Task: estimate the r2SCAN result for Co3Te4 (space group C2/m).
Answer: mean atoms-in-molecules (AIM) basin volume for Co 12.2 Å³ and mean atoms-in-molecules (AIM) basin volume for Te 26.6 Å³

Task: estimate the r2SCAN result for Li2PdRhF8 (space group Cmmm).
Answer: mean atoms-in-molecules (AIM) basin volume for Li 3.0 Å³, mean atoms-in-molecules (AIM) basin volume for Pd 12.7 Å³, mean atoms-in-molecules (AIM) basin volume for Rh 11.7 Å³ and mean atoms-in-molecules (AIM) basin volume for F 13.1 Å³

Task: estimate the r2SCAN+U result for Co4Cu3LaO12 (space group Im-3).
Answer: mean atoms-in-molecules (AIM) basin volume for La 14.9 Å³, mean atoms-in-molecules (AIM) basin volume for Cu 8.4 Å³, mean atoms-in-molecules (AIM) basin volume for Co 7.1 Å³ and mean atoms-in-molecules (AIM) basin volume for O 9.7 Å³

Q: What does r2SCAN give for Zn6AuAg2 (space group C2/c)?
A: The mean atoms-in-molecules (AIM) basin volume for Ag is 17.9 Å³, the mean atoms-in-molecules (AIM) basin volume for Au is 20.9 Å³ and the mean atoms-in-molecules (AIM) basin volume for Zn is 13.4 Å³.

Task: estimate the r2SCAN result for Co9MnV2 (space group P4/mmm).
Answer: mean atoms-in-molecules (AIM) basin volume for V 9.2 Å³, mean atoms-in-molecules (AIM) basin volume for Mn 10.5 Å³ and mean atoms-in-molecules (AIM) basin volume for Co 11.7 Å³

Task: estimate the r2SCAN result for TlAg2ScF6 (space group R-3).
Answer: mean atoms-in-molecules (AIM) basin volume for Tl 28.9 Å³, mean atoms-in-molecules (AIM) basin volume for Ag 21.4 Å³, mean atoms-in-molecules (AIM) basin volume for Sc 8.1 Å³ and mean atoms-in-molecules (AIM) basin volume for F 14.8 Å³

Q: What does r2SCAN+U give for VAcAsO6 (space group P312)?
A: The mean atoms-in-molecules (AIM) basin volume for Ac is 22.3 Å³, the mean atoms-in-molecules (AIM) basin volume for V is 6.9 Å³, the mean atoms-in-molecules (AIM) basin volume for As is 5.9 Å³ and the mean atoms-in-molecules (AIM) basin volume for O is 13.7 Å³.

Task: estimate the r2SCAN result for Cu2GaSbS4 (space group Pmn21).
Answer: mean atoms-in-molecules (AIM) basin volume for Cu 14.0 Å³, mean atoms-in-molecules (AIM) basin volume for Ga 12.7 Å³, mean atoms-in-molecules (AIM) basin volume for Sb 25.1 Å³ and mean atoms-in-molecules (AIM) basin volume for S 25.1 Å³

Q: What does r2SCAN give for Ba2Sr6RhPd (space group Fm-3m)?
A: The mean atoms-in-molecules (AIM) basin volume for Ba is 59.1 Å³, the mean atoms-in-molecules (AIM) basin volume for Sr is 32.6 Å³, the mean atoms-in-molecules (AIM) basin volume for Rh is 71.1 Å³ and the mean atoms-in-molecules (AIM) basin volume for Pd is 63.9 Å³.

Task: estimate the r2SCAN result for Sc2Fe3Ga4 (space group Fmmm).
Answer: mean atoms-in-molecules (AIM) basin volume for Sc 11.4 Å³, mean atoms-in-molecules (AIM) basin volume for Fe 14.5 Å³ and mean atoms-in-molecules (AIM) basin volume for Ga 18.1 Å³

Q: What does r2SCAN give for Hf8C4N (space group R-3m)?
A: The mean atoms-in-molecules (AIM) basin volume for Hf is 15.7 Å³, the mean atoms-in-molecules (AIM) basin volume for C is 14.0 Å³ and the mean atoms-in-molecules (AIM) basin volume for N is 12.8 Å³.

Task: estimate the r2SCAN result for Pd3Sr2 (space group Cmce).
Answer: mean atoms-in-molecules (AIM) basin volume for Sr 19.5 Å³ and mean atoms-in-molecules (AIM) basin volume for Pd 26.0 Å³

Task: estimate the r2SCAN+rVV10 result for Ta2AgTe4 (space group Pm).
Answer: mean atoms-in-molecules (AIM) basin volume for Ag 23.2 Å³, mean atoms-in-molecules (AIM) basin volume for Ta 16.0 Å³ and mean atoms-in-molecules (AIM) basin volume for Te 31.1 Å³

Q: What does r2SCAN+rVV10 give for PdZnCs2Cl6 (space group I4/mmm)?
A: The mean atoms-in-molecules (AIM) basin volume for Cs is 35.6 Å³, the mean atoms-in-molecules (AIM) basin volume for Zn is 11.4 Å³, the mean atoms-in-molecules (AIM) basin volume for Pd is 17.1 Å³ and the mean atoms-in-molecules (AIM) basin volume for Cl is 28.2 Å³.

Q: What does r2SCAN give for Hf5Sc3As8 (space group R-3m)?
A: The mean atoms-in-molecules (AIM) basin volume for Sc is 11.0 Å³, the mean atoms-in-molecules (AIM) basin volume for Hf is 14.2 Å³ and the mean atoms-in-molecules (AIM) basin volume for As is 26.8 Å³.

Task: estimate the r2SCAN result for BaPd3Cu2 (space group P6/mmm).
Answer: mean atoms-in-molecules (AIM) basin volume for Ba 23.7 Å³, mean atoms-in-molecules (AIM) basin volume for Pd 19.4 Å³ and mean atoms-in-molecules (AIM) basin volume for Cu 13.5 Å³

Task: estimate the r2SCAN result for Sc2TiPt2In3 (space group Amm2).
Answer: mean atoms-in-molecules (AIM) basin volume for Sc 11.0 Å³, mean atoms-in-molecules (AIM) basin volume for Ti 11.2 Å³, mean atoms-in-molecules (AIM) basin volume for Pt 25.5 Å³ and mean atoms-in-molecules (AIM) basin volume for In 23.9 Å³

Task: estimate the r2SCAN result for Cd3YP3 (space group P6_3/mmc).
Answer: mean atoms-in-molecules (AIM) basin volume for Y 15.5 Å³, mean atoms-in-molecules (AIM) basin volume for Cd 21.2 Å³ and mean atoms-in-molecules (AIM) basin volume for P 27.8 Å³

Q: What does r2SCAN+rVV10 give for Na6At5Cl (space group C2/m)?
A: The mean atoms-in-molecules (AIM) basin volume for Na is 10.4 Å³, the mean atoms-in-molecules (AIM) basin volume for At is 59.4 Å³ and the mean atoms-in-molecules (AIM) basin volume for Cl is 41.2 Å³.

Task: estimate the r2SCAN+rVV10 result for C6H18B10O2 (space group P-1).
Answer: mean atoms-in-molecules (AIM) basin volume for C 9.0 Å³, mean atoms-in-molecules (AIM) basin volume for H 8.7 Å³, mean atoms-in-molecules (AIM) basin volume for B 5.8 Å³ and mean atoms-in-molecules (AIM) basin volume for O 16.8 Å³

Q: What does r2SCAN+U give for SrCo(SO4)2 (space group R-3)?
A: The mean atoms-in-molecules (AIM) basin volume for Sr is 16.9 Å³, the mean atoms-in-molecules (AIM) basin volume for Co is 9.2 Å³, the mean atoms-in-molecules (AIM) basin volume for S is 3.4 Å³ and the mean atoms-in-molecules (AIM) basin volume for O is 13.5 Å³.

Task: estimate the r2SCAN result for NiLaN3 (space group Cmmm).
Answer: mean atoms-in-molecules (AIM) basin volume for La 18.6 Å³, mean atoms-in-molecules (AIM) basin volume for Ni 12.2 Å³ and mean atoms-in-molecules (AIM) basin volume for N 11.5 Å³

Task: estimate the r2SCAN result for Rh5CuSe8 (space group F-43m).
Answer: mean atoms-in-molecules (AIM) basin volume for Cu 15.3 Å³, mean atoms-in-molecules (AIM) basin volume for Rh 16.5 Å³ and mean atoms-in-molecules (AIM) basin volume for Se 22.0 Å³

Task: estimate the r2SCAN+rVV10 result for C12H6N18ORb2 (space group C2/c).
Answer: mean atoms-in-molecules (AIM) basin volume for Rb 26.9 Å³, mean atoms-in-molecules (AIM) basin volume for C 6.0 Å³, mean atoms-in-molecules (AIM) basin volume for O 20.6 Å³, mean atoms-in-molecules (AIM) basin volume for N 17.6 Å³ and mean atoms-in-molecules (AIM) basin volume for H 2.1 Å³